Computed values

[r2SCAN+rVV10] C24H32Br2N4O6 (space group P-1, triclinic): formation energy = -0.28 eV/atom
[DFT (r2SCAN)] AuNaC2 (space group P4/mmm, tetragonal): formation energy = 0.19 eV/atom
[r2SCAN+rVV10] AgLaSrTe3 (space group Pnma, orthorhombic): formation energy = -1.49 eV/atom
[DFT (r2SCAN)] Mo2Zn9Ga3 (space group P-3m1): formation energy = -0.12 eV/atom
[r2SCAN+rVV10] C7H4N2O2S2 (space group P2_1/c, monoclinic): formation energy = -0.03 eV/atom
[DFT (r2SCAN)] Pd4La3Si2 (space group C2/m, monoclinic): formation energy = -0.92 eV/atom
[DFT (r2SCAN)] Fe3W2P (space group P6_3/mmc, hexagonal): formation energy = -0.10 eV/atom
[r2SCAN+rVV10] C8H6Br4 (space group P-1, triclinic): formation energy = 0.01 eV/atom
[DFT (r2SCAN)] KRb5F6 (space group C2/m, monoclinic): formation energy = -2.88 eV/atom
[DFT (r2SCAN)] Au3Pd3Sc2 (space group R32, rhombohedral): formation energy = -0.72 eV/atom
[DFT (r2SCAN)] ScAgAuIn (space group F-43m): formation energy = -0.53 eV/atom
[r2SCAN+U] CuCo2As2O8 (space group P-1, triclinic): formation energy = -1.36 eV/atom